At the r²SCAN level, the N-N pair (interstitial N) in Cu in Fm-3m (108-site supercell) (remark: not checked against measurements) shows a binding energy of the lowest-energy configuration found (positive = attractive) of 0.150 eV.

At the one-shot HSE06 on r2SCAN+rVV10 orbitals and geometries level, a free-standing (101) film of 6 cation layers cut from anatase (I41/amd) TiO2 (bare) (remark: not checked against measurements; one-shot gaps come out too wide in this compound; the k-mesh can miss a band edge) shows an E_vac − E_CBM averaged over both faces of 4.28 eV and a calculated band gap (counting any surface states) of 4.11 eV.

At the r²SCAN level, a ZrO2/SiO2/Si(001) stack (interface 3, the second interface of SiO2 with ZrO2) (remark: one small model of the interface; the same calculation in HSE06 missed its lab check) shows a height of the valence band edge of amorphous SiO2 above that of amorphous ZrO2 of -0.43 eV and a conduction band offset, E_C(a-ZrO2) − E_C(a-SiO2) of -1.94 eV.

At the r2SCAN+rVV10 level, AlMe2Cl adsorbed on chlorinated monoclinic HfO2(-111), with 2.3 terminal Cl and 6.9 bridging Cl per nm² (coverage 0.76 per nm², intact) shows a surface distortion energy of 0.11 eV, an adsorbate distortion energy of 0.19 eV, an interaction energy of adsorbate and substrate frozen in their adsorbed geometries of -1.09 eV and an E_c^nl contribution to E_ads of -0.31 eV.

According to harmonic transition-state theory on r2SCAN+rVV10//rev-vdW-DF2, the H-transfer step from adsorbed RuH(PF3)4 to the Ru(0001) surface, RuH(PF3)4* → Ru(PF3)4* + H* (remark: the same calculation in rev-vdW-DF2 missed its lab check on barriers; a bond is so stretched that an adsorbate may be little more than its pieces; the barrier may be too low, as DFT didn't follow the whole path) has a log10 of the forward rate constant in s⁻¹ at 200 °C of 8.1, a log10 of the forward rate constant in s⁻¹ at 300 °C of 8.9 and a log10 of the forward rate constant in s⁻¹ at 400 °C of 9.5.

According to ωB97X-D3(BJ), the gas-phase silylation RuCp2 + SiH4 → Ru(SiH3)Cp + CpH has an entropy of the singlet transition state for step 2 of 2 relative to the separated reactants at 298 K and 1 bar of -126.7 J/(mol K) and a ZPE contribution to ΔH‡ referenced to infinitely separated reactants (singlet channel, step 2 of 2) of 1.6 kJ/mol.

At the optB88-vdW//rev-vdW-DF2 level, CHC adsorbed on O-precovered Ir(211) with 5.5 O atoms per nm² (1.09 nm² cell) (remark: the same calculation in rev-vdW-DF2 missed its lab check on clean surfaces) shows a formation energy with CH4(g) and H2(g) as reference states of 2.06 eV and a ΔΔE_ads vs. clean surface (positive = weaker binding) of 0.42 eV.

At the transition-state theory on r2SCAN+rVV10 level, the reaction C6H6N* + H2 → aniline + H* at a full inhibitor layer of aniline (bound by aniline → C6H6N* + ½ H2; 4.5 per nm²) on bare TiN(100) (1.78 nm² cell, gas at 10 Pa) (remark: this method missed its lab check on layers' densities and losses) shows a log10(k_des/s⁻¹) of the gaseous product at 250 °C of 3.4 and a log10 γ (γ = reaction probability per collision) at 250 °C of -13.7.

According to HSE06 + transition-state theory with a kT/h prefactor, a Si dangling bond (backed by three Si, a model of the Pb1 centre) near the interface of SiO2 on Si(001) (0.6 Å into the Si from interface 2, total charge 0, reaction: Si-H + HCl → Si-Cl + H2) (remark: one path at one site in one model; not checked against measurements) has a log10 of the ZPE-corrected forward rate constant in s⁻¹ at 125 °C of 0.0, a log10 of the ZPE-corrected forward rate constant in s⁻¹ at 400 °C of 5.5, a log10(k_reverse [s⁻¹]) at 125 °C, incl. ZPE of -8.5 and a log10(k_reverse [s⁻¹]) at 400 °C, incl. ZPE of 0.5.

According to scalar-relativistic PBE0, the isolated neutral Y–Ba diatomic system (lowest electronic state found, relative to the separate atoms) (remark: not checked against measurements) has an E_int at R = 2.4 Å of 0.954 eV, an E_int at R = 2.6 Å of 0.037 eV and an E_int at R = 2.8 Å of -0.382 eV.

At the ωB97X-D3(BJ) level, gaseous Sn(hmds)2⁻ (doublet, anion of: bis(bis(trimethylsilyl)amido)tin) shows a ZPE of 12.506 eV.

At the r2SCAN+rVV10 level, initially bare RuAl(110), after adsorbing 1.0 N per nm² (1.00 nm² cell) (remark: r2SCAN+rVV10's magnetism here may be an artefact) shows a mean Bader charge (added N bonded to 1 Al and 2 Ru) of -1.15 e, a mean N-Ru bond length (added N bonded to 1 Al and 2 Ru) of 1.843 Å and a mean N-Al bond length (added N bonded to 1 Al and 2 Ru) of 2.028 Å.

At the DFT-LDA level, TiO2 in the rutile structure with Ga on 2 of the Ti sites and 1 O site left vacant in 8 formula units (lowest arrangement found, (110) film clamped to the lattice of SnO2, space group P1, the ideal rutile cell's axes a ≤ b) (remark: the same calculation in r2SCAN+rVV10 missed its lab check; for one orientation of the dopants; the cell is polar, so this may be a frozen ferroelectric's response; r2SCAN+rVV10 missed a lab check of how strain shifts anatase's soft mode; undoped rutile TiO2 comes out much too soft) shows an ω_soft (E ∥ a) of 67 cm⁻¹, a soft-mode frequency along the b axis of 67 cm⁻¹, a soft-mode frequency along the c axis of 67 cm⁻¹, a fraction of the a-axis ionic permittivity due to the soft mode of 0.22, a relative contribution of the soft mode to the lattice dielectric constant along b of 0.33 and a fraction of the c-axis ionic permittivity due to the soft mode of 0.13.

According to transition-state theory on ωB97M-V//r2SCAN+rVV10, the etch step *NH2 + *NH → *N + NH3(g) (NH3 forming from NH2 and a neighbouring NH; once the site has reacted with 3 HF) on bare AlN(10-10) surface (0.93 nm² cell) (remark: not checked against measurements; the initial surface may have a lower form; the products lie above the transition state) has a log10(k [s⁻¹]) of the activated step at 25 °C of -39.9, a log10(k [s⁻¹]) of the activated step at 250 °C of -16.9 and a log10(k [s⁻¹]) of the activated step at 600 °C of -4.7.

According to transition-state theory on r2SCAN+rVV10, the etch step (*Ge)2(*GeCl)SiCl + HCl(g) → (*Ge)(*GeCl)SiCl2 + *GeH (HCl breaking the Si-Ge back bond; Ge in place of three of the site's Si neighbours) on (2×1) Si(100) with one chlorine atom chemisorbed on each atom of the surface dimers (1.18 nm² cell) (remark: this method missed its lab check on barriers; a higher saddle may lie on the way) has a log10 reaction rate (s⁻¹ per free site, from gas, 1 Torr, 25 °C) of -23.0, a log10 reaction rate (s⁻¹ per free site, from gas, 1 Torr, 250 °C) of -11.9, a log10 reaction rate (s⁻¹ per free site, from gas, 1 Torr, 600 °C) of -5.9, a log10 of the rate constant in s⁻¹ for reaction from the adsorbed state at 25 °C of -17.0 and a log10 of the rate constant in s⁻¹ for reaction from the adsorbed state at 250 °C of -4.9.

According to r2SCAN+rVV10, the reaction [CH3O3S]* + Hf(NMe2)4 → NMe2* + [CH3O3S]Hf(NMe2)3* (Hf(NMe2)4 = tetrakis(dimethylamido)hafnium) at a full inhibitor layer of methanesulfonic acid (bound by MeSO3H → CH3SO3* + ½ H2; 6.1 per nm²), less one molecule per cell, on clean W(110) surface (1.48 nm² cell) (remark: not checked against measurements; a lower path may exist; an unconfirmed saddle; its electronic state is in doubt) has an activation barrier relative to the adsorbed state of 2.08 eV.

At the HSE06 on r2SCAN geometries level, an O atom (bonded to 3 In; 3.34 Å from the defect) at an O vacancy (charge 0; the missing O was bonded to 4 In; nearest metals In at 1.7 Å, In at 1.9 Å, In at 2.1 Å, In at 2.6 Å and Zn at 3.2 Å) in amorphous In-Ga-Zn-O (In:Ga:Zn = 5:1:3) (remark: such values missed their lab check; a learned potential made the glass; it may ionize in a larger cell) shows an oxygen-17 quadrupolar coupling C_Q of 4.07 MHz.

At the RPBE + dilute-defect thermodynamics with r2SCAN vibrations level, an Al self-interstitial in cubic rhodium aluminide (RhAl) in Pm-3m (Al-Al dumbbell on Al's site, oriented about ⟨01-1⟩) (remark: not checked against measurements) shows a log₁₀ of the thermal-equilibrium defect concentration per lattice site at 400 °C at exact stoichiometry of -47.8, a log10 of the equilibrium defect concentration per lattice site at 400 °C with 0.2 at.% excess Al of -43.1 and a log10 of the equilibrium defect concentration per lattice site at 400 °C with 0.2 at.% excess Rh of -52.5.

According to BEEF-vdW on rescaled rev-vdW-DF2 geometries, a single Si impurity on a subsurface Ni site 2.0 Å deep in ferromagnetic Ni(111) (remark: the same calculation in rev-vdW-DF2 missed its lab check on pure metals) has a Si-for-Ni substitutional energy E_subst (reference states: pure solid Si, pure ferromagnetic solid Ni) of -1.52 eV and an energy change on moving the impurity to this site from an equivalent site 4.0 Å below the surface of -0.05 eV.

According to harmonic transition-state theory on r2SCAN+rVV10//rev-vdW-DF2, the elementary step SiIN(C(CH3)(NCH3))(CH3)* → SiN(C(CH3)(NCH3))(CH3)* + I* on the nickel-terminated (100) surface of δ-Ni2Si (lattice parameters b < a < c) (remark: the same calculation in rev-vdW-DF2 missed its lab check on barriers; the surface itself rearranges) has a common logarithm of the rate constant of the back reaction in s⁻¹ per site, at 300 °C and unit coverages of 6.9.

At the PBE0-D3(BJ)//ωB97X-D3(BJ) level, the gas-phase dissociation Si(NMe2)2(OH) → Si(NMe2)(OH) + NMe2 (remark: not checked against measurements) shows a ΔE_diss(0 K) of 1.91 eV.

According to PBE0-D3(BJ)/SMD//B3LYP-D4, the aqueous cleavage of the Si-F bond of Si(SiH3)3-F (a cluster model of silicon after a halogen's etch) by water (helped by F⁻) (3 further explicit waters, etchant at 1 mol/L, associative path) (remark: this method missed its lab check) has an activation free energy at 25 °C (largest rise from the reactants or any earlier minimum, on or off the pathway) of 53.6 kJ/mol and a log10(k_Eyring/s⁻¹) per bond at 25 °C with 1 mol/L etchant of 3.4.

According to r2SCAN+rVV10, W(CO)6 adsorbed on a full inhibitor layer of (dimethylamino)trimethylsilane (bound by SiMe3(NMe2) + H* → SiC3H9* + C2H7N; 2.7 per nm²) on OH-terminated amorphous Al2O3 (7.2 OH nm⁻²) (1.11 nm² cell) (remark: one patch of a glass that a learned potential made; the slab has a lower form) has a shortest adsorbate–surface O–H distance (O of the adsorbate, H of the surface) of 2.21 Å, a height of the precursor's W relative to the undisturbed layer's topmost non-H atom of 1.4 Å and a net Bader charge of the adsorbed molecule of -0.03 e.

According to PBEsol at r2SCAN's lattice, a defect pair of a B vacancy and a substitutional O impurity at the N site in c-boron nitride (charge -2, C3v symmetry) has an average distance between the defect O atom and 3 neighboring B atoms of 1.520 Å.

According to RPBE//rev-vdW-DF2, TiBr3* → TiBr2* + Br* on the Al-terminated Al3Ti(110) surface (remark: the program warned about an electronic state; no saddle was found on the path) has an energy of the highest point on the proposed path relative to the adsorbed reactant of 0.21 eV.

According to RPBE, Sc-site S at the [001] symmetric tilt Σ5 (210) boundary in the L1₂ intermetallic Al3Sc (one solute atom per 1.12 nm²) (remark: not checked against measurements; a lower, rearranged form isn't counted) has a Rice-Wang change in work of separation per solute atom, solute left in its as-cleaved position (negative if embrittling) of -1.22 eV.

According to ωB97X-D3(BJ), gaseous WPhCl5⁻ (doublet, anion of: pentachloro(phenyl)tungsten) has a min. Hirshfeld spin on one Cl atom of -0.01 and a most positive spin population of an individual chlorine atom from Hirshfeld analysis of 0.07.

According to dielectric-dependent r2SCAN hybrid on r2SCAN geometries, the screw-oriented perfect dislocation in cubic gallium(III) antimonide (GaSb) in F-43m (Burgers vector 1/2⟨110⟩, line along ⟨110⟩, core structure: shuffle set, in the middle of a six-membered ring, dipole array with cores 21 Å apart) (remark: not checked against measurements) has a dislocation energy per unit length, including core and elastic contributions of 0.726 eV/Å.

At the transition-state theory on HSE06-D3(BJ)//r2SCAN+rVV10 level, the reaction [C5H7O2]* + HfCpCl3 → Cl* + [C5H7O2]Hf(C5H5)Cl2 (HfCpCl3 = trichloro(cyclopentadienyl)hafnium) at a full inhibitor layer of acetylacetone (enol) (bound by Hacac + NH2* → C5H7O2* + NH3; 3.4 per nm²), less one molecule per cell, on amorphous Si3N4 with 4.3 NH2 and 4.3 NH per nm² (1.16 nm² cell, gas at 10 Pa) (remark: not checked against measurements; its edge-sharing tetrahedra may be unusually reactive; one patch of a glass that a learned potential made; the slab has a lower form; with estimated vibrations) shows a common logarithm of the net per-site reaction rate in s⁻¹ at 150 °C, competition from other reactions ignored of -20.2, a common logarithm of the net per-site reaction rate in s⁻¹ at 250 °C, competition from other reactions ignored of -17.1 and a common logarithm of the net per-site reaction rate in s⁻¹ at 350 °C, competition from other reactions ignored of -14.9.

According to LAK ΔSCF on r2SCAN geometries, an O atom (neighbours Ga at 1.94 Å (which has 4 O), Zn at 2.07 Å (4 O), In at 2.08 Å (4 O), Zn at 2.18 Å (4 O)) in a-InGaZnO4 at a low density of 4.75 g/cm³ (defect-free, quenched sample 8) (remark: not checked against measurements; a learned potential made the glass) has an O 1s chemical shift in binding energy, referenced to the average of all O sites in the defect-free film of 0.48 eV.

At the HISS level, a defect pair of a C vacancy and a substitutional Ti impurity at the Si site in 4H-carborundum in P63mc (on the hexagonal site of C and the quasi-cubic site of Si, net spin 0 μB at charge +2 and 1 μB at charge +1) (remark: such values missed their lab check) shows an E_em^vert (e⁻ capture, initial q = +2) of 2.10 eV, a vertical photoionisation energy for electron release from charge state +1 of 3.01 eV, a photon energy of vertical emission on hole capture at charge +1, if radiative of 0.67 eV and an optical ionization energy (vertical) for hole detrapping from charge +2 of 1.58 eV.

According to LAK on r2SCAN geometries, a Ga atom (bonded to 4 O at 1.86 to 1.90 Å) in amorphous ternary oxide containing indium and gallium in a mole ratio of 1 to 1 (defect-free, quenched sample 2) (remark: such values missed their lab check; a learned potential made the glass) has a ⁷¹Ga quadrupole coupling constant (C_Q) of -10.1 MHz.